Computed values

At the HSE06 on r²SCAN geometries level, glide on (111) with slip vector 1/6[11-2] in zinc monosulfide (space group F-43m, No. 216) (slip between the narrowly spaced planes (glide set), biaxial in-plane strain of −2%) (remark: not checked against measurements) shows an unstable stacking fault energy γ_usf with relaxation only normal to the slip plane of 841 mJ/m² and a GSFE at full slip (normal relaxation only) of 1.4 mJ/m².